crystal; symmetry; case; functional; remark; result; experiment
rhombohedral cadmium bismuth sulfide (CdBi2S4); R-3m, no. 166; under uniaxial strain of +1.5% in the [1-100] direction, other dimensions fixed; HSE06+D3; doubtful; hole effective mass (harmonic mean over directions) 0.492 m_e; -
RaCaScNbO6; F-43m; -; DFT-r2SCAN; doubtful; hole effective mass (harmonic mean over directions) 1.417 m_e; -
AsNO; Cc; -; WC; doubtful; hole effective mass (harmonic mean over directions) 1.907 m_e; -
trigonal potassium scandium selenide (KScSe2); P3m1, no. 156; -; DFT-r2SCAN; doubtful; hole effective mass (harmonic mean over directions) 0.488 m_e; -
rhombohedral BiFeO3; R3c, no. 161; -; r2SCAN+rVV10; doubtful; hole effective mass (harmonic mean over directions) 1.519 m_e; -
trigonal calcium indium aluminum fluoride (CaInAlF6); P312, no. 149; -; rMS-RPBEl; doubtful; hole effective mass (harmonic mean over directions) 1.774 m_e; -
orthorhombic magnesium vanadium oxide (MgVO3); Cmcm, no. 63; +1.6% isotropic strain within the (100) plane; DFT-HSE06; -; "hole effective mass (harmonic mean over directions) 4.919 m_e; largest local spin magnetic moment μ_spin 1.029 μ_B; E_strained − E_unstrained 5.900 meV atom⁻¹; half-trace of the in-plane stress tensor (compression negative) 4.359 GPa"; -
triclinic Zn4HgSeTe4; P1, no. 1; +1.6% isotropic strain within the (001) plane; DFT-r2SCAN; -; "hole effective mass (harmonic mean over directions) 0.190 m_e; E_strained − E_unstrained 3.399 meV atom⁻¹; half-trace of the in-plane stress tensor (compression negative) 1.220 GPa"; -
triclinic Mg2As2O7; P-1, no. 2; -; r2SCAN-L; -; "hole effective mass (harmonic mean over directions) 4.315 m_e; median energy of optical transitions 10.06 eV"; -
rhombohedral magnesium lanthanum hafnium oxide (MgLa2HfO6); R-3, no. 148; -; vdW-DF-cx; -; hole effective mass (harmonic mean over directions) 1.082 m_e; -
triclinic BeK2SiTeSe3; P1, no. 1; -; DFT-PBEsol; -; hole effective mass (harmonic mean over directions) 0.589 m_e; -
tetragonal CClN; I4mm, no. 107; -; optB88-vdW; doubtful; hole effective mass (harmonic mean over directions) 1.579 m_e; -
HfSeS; P-3m1; -; rev-vdW-DF2; doubtful: the gap is so narrow that the bands may be inverted; hole effective mass (harmonic mean over directions) 0.257 m_e; -
C5H12N2S; P21/c; at 0.5 GPa; rVV10; -; hole effective mass (harmonic mean over directions) 3.041 m_e; -
orthorhombic MgAsP; Pna2_1, no. 33; -; WC; -; hole effective mass (harmonic mean over directions) 0.817 m_e; -
tetragonal magnesium mercury tin phosphide (MgHgSn2P4); I-4, no. 82; -; MS-PBEl; -; hole effective mass (harmonic mean over directions) 0.210 m_e; -
trigonal strontium magnesium hydride (Sr2MgH6); P-3m1, no. 164; -; DFT-PBEsol; doubtful; hole effective mass (harmonic mean over directions) 0.462 m_e; -
triclinic C18H10Cl2O2S2; P-1, no. 2; -; r2SCAN+D3(BJ); doubtful; hole effective mass (harmonic mean over directions) 5.751 m_e; -
monoclinic strontium manganese chloride (SrMnCl4); P2/m, no. 10; -; MGGAC; doubtful; hole effective mass (harmonic mean over directions) 2.074 m_e; -
monoclinic barium yttrium lithium telluride (BaYLiTe3); P2_1/m, no. 11; using the BaYLiSe3 cell parameters; DFT-r2SCAN; -; hole effective mass (harmonic mean over directions) 0.487 m_e; -
OsO4; I-42m; at 1 GPa; rSCAN; doubtful; hole effective mass (harmonic mean over directions) 4.720 m_e; -
monoclinic Li2Sc2SiS6; Cc, no. 9; -; DFT-r2SCAN; doubtful; hole effective mass (harmonic mean over directions) 1.795 m_e; -
triclinic C18H8B2N4O4; P-1, no. 2; at 1 GPa; r2SCAN+rVV10; doubtful; hole effective mass (harmonic mean over directions) 0.974 m_e; -
Mg2Cd2ZnSe5; R3m; -; SCAN+rVV10; -; hole effective mass (harmonic mean over directions) 0.604 m_e; -
naphthalene (C10H8); -; -; DFT (LDA); doubtful; hole effective mass (harmonic mean over directions) 2.961 m_e; -
rhombohedral scandium indium gallium oxide (Sc2InGaO6); R3, no. 146; -; DFT-r2SCAN; doubtful; hole effective mass (harmonic mean over directions) 2.228 m_e; -
K2MoOCl5; I4mm; -3% uniaxial strain along [100], other dimensions held; DFT-r2SCAN; -; "hole effective mass (harmonic mean over directions) 2.022 m_e; largest local spin magnetic moment μ_spin 0.876 μ_B; E_strained − E_unstrained 2.709 meV atom⁻¹; longitudinal stress in uniaxial tension (+) or compression (−) -1.020 GPa"; -
cubic InP; F-43m, no. 216; applied [001]–[110] shear of +6.75%; optB86b-vdW; doubtful: the gap is so narrow that the bands may be inverted; hole effective mass (harmonic mean over directions) 0.135 m_e; unstrained InP (F-43m): hole mass 0.4 m_e (averaged)
As4S3Te3; -; two-dimensional crystal, biaxial in-plane strain ε = -3%; DFT (LDA); -; "hole effective mass (harmonic mean over directions) 0.330 m_e; E_strained − E_unstrained 11.10 meV atom⁻¹; average in-plane stress (tensile positive) -2.191 N/m"; -
monoclinic C20H8S2; P2_1/c, no. 14; at 1.5 GPa; SCC-DFTB+LJ (tight binding); doubtful; hole effective mass (harmonic mean over directions) 6.141 m_e; -
orthorhombic tantalum nitride (Ta3N5); Cmcm, no. 63; +1% isotropic strain within the (100) plane; DFT-PBEsol; doubtful; hole effective mass (harmonic mean over directions) 0.518 m_e; -
triclinic K2Ga2IBr5; P1, no. 1; -; DFT (LDA); -; hole effective mass (harmonic mean over directions) 0.641 m_e; -